r2SCAN + SOC run on C14H10CdO6 [#13] finished: spin-orbit-induced spin splitting in the valence band = 0.00 meV, VB spin-splitting coefficient α = 0.00 eV Å, CB spin splitting = 0.00 meV, spin-splitting parameter α of the conduction band = 0.00 eV Å
r2SCAN + SOC run on K3(B12H12)Br [#166] finished: spin-orbit-induced spin splitting in the valence band = 0.00 meV, VB spin-splitting coefficient α = 0.00 eV Å, CB spin splitting = 0.00 meV, spin-splitting parameter α of the conduction band = 0.00 eV Å